Calculated properties

A neutral Mn vacancy (VMn) (11-fold site) in hexagonal CaMn₆As₄ (P6̄m2, No. 187) (33-atom host supercell, chemical potentials taken from the elemental phases) was studied in MACE-MPA-0 (machine-learned potential) (remark: not the ground state), where its formation energy E_f equals 0.92 eV.
A neutral Pt vacancy (VPt) (site 1 of 3) in tetragonal Sr₂Pt₄PdGa₃ (P4̄m2, No. 115) (30-atom host supercell, chemical potentials taken from the elemental phases) was studied in PET-OMat-S (machine-learned potential), where its formation energy E_f equals 1.61 eV.
Within r2SCAN+D3(BJ)-ATM, a neutral Ga-on-Sb antisite defect (GaSb) (site 6 of 7) in monoclinic In₃Ga₃AlSb₇ (Cm, No. 8) (42-atom host supercell, chemical potentials taken from the elemental phases) (remark: doubtful: it includes the strain energy of another functional's geometry) is found to have a formation energy E_f of 1.31 eV.
The neutral O self-interstitial (Oᵢ) in trigonal SrCuO₆I (P312, No. 149) (27-atom host supercell, chemical potentials taken from the elemental phases) was studied in MACE-MPA-0 (machine-learned potential), where its formation energy E_f equals 0.91 eV.
The neutral Sc self-interstitial (Scᵢ) in rhombohedral BaScB₂O₆ (R3̄, No. 148) (30-atom host supercell, chemical potentials taken from the elemental phases) was studied in MACE-MPA-0 (machine-learned potential), where its formation energy E_f equals -7.60 eV.
A neutral V vacancy (site 1 of 2) in V4Mo3 (R-3m) (28-atom cell, V-rich) was studied in PET-MAD-S 1.6 (machine-learned potential), where its formation energy E_f equals 3.61 eV.
A neutral O vacancy (VO) (next to 3 Sn and 1 Zn) in orthorhombic Sn₂ZnO₃ (Pmmn, No. 59) (24-atom host supercell, chemical potentials taken from the elemental phases) was studied in r2SCAN+rVV10, where its formation energy E_f equals 3.91 eV.
A neutral Mg-on-Ba antisite in BaMg2Ag4Zn (R-3m) (32-atom cell, from the pure elements) was studied in r2SCAN, where its formation energy E_f equals 1.59 eV.
Within rVV10, a neutral W vacancy (VW) in hexagonal MnWN₂ (P6₃/mmc, No. 194) (32-atom host supercell, chemical potentials taken from the elemental phases) (remark: doubtful: it includes the strain energy of another functional's geometry) is found to have a formation energy E_f of 0.37 eV.
A neutral Mo-on-Y antisite defect (MoY) (site 1 of 2) in monoclinic Y₂SiMoO₈ (C2, No. 5) (24-atom host supercell, chemical potentials taken from the elemental phases) was studied in HSE06 (remark: doubtful: it includes the strain energy of another functional's geometry), where its formation energy E_f equals 6.97 eV.
Within r2SCAN+rVV10, a neutral Sn vacancy (next to 3 S and 3 Se) in TiSnSSe3 (P3m1) (36-atom cell, from the pure elements) (remark: doubtful: it includes the strain energy of another functional's geometry) is found to have a formation energy E_f of 2.28 eV.
Within HSE06, a neutral Ti vacancy (VTi) in orthorhombic TiIr₅ (Cmmm, No. 65) (36-atom host supercell, Ir-rich regime) (remark: doubtful: it includes the strain energy of another functional's geometry) is found to have a formation energy E_f of 2.69 eV.
Within r2SCAN, a neutral Cr interstitial in K2NaCrH6 (Fm-3m) (30-atom cell, from the pure elements) (remark: doubtful: the cell, or its vacuum, may be too small for this result) is found to have a formation energy E_f of 3.52 eV.
A neutral Zr-on-Sb antisite defect (ZrSb) in tetragonal Sc₃ZrSb₂ (P4̄m2, No. 115) (24-atom host supercell, chemical potentials taken from the elemental phases) was studied in PBEsol, where its formation energy E_f equals 3.85 eV.
A neutral Ti vacancy (VTi) (site 2 of 2) in tetragonal Ti₂Co₂Cu₂GaAl (P4̄m2, No. 115) (32-atom host supercell, chemical potentials taken from the elemental phases) was studied in r2SCAN, where its formation energy E_f equals 1.35 eV.
Within HSE06+D3(BJ), a neutral F vacancy in ZrP2O6F2 (P-3) (33-atom cell, from the pure elements) (remark: doubtful: it includes the strain energy of another functional's geometry) is found to have a formation energy E_f of 5.47 eV.
Within PET-OMat-S (machine-learned potential), a neutral Zn vacancy (VZn) (site 5 of 6) in monoclinic Zn₆Se₅Te (Cm, No. 8) (36-atom host supercell, chemical potentials taken from the elemental phases) is found to have a formation energy E_f of 2.66 eV.
Within HSE06, a neutral C interstitial in Ti5Ru6Al (Immm) (24-atom cell, from the pure elements) (remark: doubtful: it includes the strain energy of another functional's geometry) is found to have a formation energy E_f of 2.13 eV.
A neutral Cl vacancy (VCl) (site 1 of 2) in rhombohedral Na₂AgPbCl₆ (R3, No. 146) (30-atom host supercell, chemical potentials taken from the elemental phases) was studied in HSE06 (remark: doubtful: it includes the strain energy of another functional's geometry), where its formation energy E_f equals 0.31 eV.
A neutral Li interstitial in In8P7As (Pmmm) (32-atom cell, from the pure elements) was studied in HSE06 (remark: doubtful: it includes the strain energy of another functional's geometry), where its formation energy E_f equals -0.85 eV.
A neutral As-on-Ga antisite defect (AsGa) (site 2 of 3) in monoclinic In₅Ga₃As₅Sb₃ (Cm, No. 8) (48-atom host supercell, chemical potentials taken from the elemental phases) was studied in r2SCAN+SOC (remark: doubtful: it includes the strain energy of another functional's geometry), where its formation energy E_f equals 1.63 eV.
A neutral Mg-on-In antisite in Mg3Pd4In2 (P-3m1) (36-atom cell, from the pure elements) was studied in HSE06 (remark: doubtful: it includes the strain energy of another functional's geometry), where its formation energy E_f equals -0.01 eV.
Within PET-OMat-S (machine-learned potential), a neutral Br vacancy (VBr) in tetragonal Cs₂RuCl₅Br (I4mm, No. 107) (36-atom host supercell, chemical potentials taken from the elemental phases) is found to have a formation energy E_f of 1.32 eV.
Within r2SCAN+D3(BJ)-ATM, a neutral N vacancy (VN) (site 2 of 5) in rhombohedral ZrTi₃NbN₅ (R3m, No. 160) (40-atom host supercell, chemical potentials taken from the elemental phases) (remark: doubtful: it includes the strain energy of another functional's geometry) is found to have a formation energy E_f of 3.15 eV.